compound & space group & case & theory & formation enthalpy [eV] \\
\hline
Cd5ZnSe6 & P3m1 & neutral Se vacancy (site 1 of 6), 36-atom cell, from the pure elements & PET-MAD-S 1.6 (machine-learned potential) & 3.02 \\
Cd7Se6Te & R3m & neutral Se vacancy (site 6 of 6), 42-atom cell, from the pure elements & DFT-PBEsol & 2.74 \\